Calculated properties

* V4GeAsN2 (P-6m2): r2SCAN average V Bader charge 1.32 e, average Ge Bader charge -0.82 e, average As Bader charge -0.96 e, average N Bader charge -1.75 e